First-principles data

monoclinic S2 Sb4 Se3 Te1 [Pm, No. 6] by HSE (remark: doubtful: it includes the strain energy of another functional's geometry) => Sb4Se3Te3–Sb4Se3S3 mixing energy (P2/m endmembers as reference) -10.42 meV/atom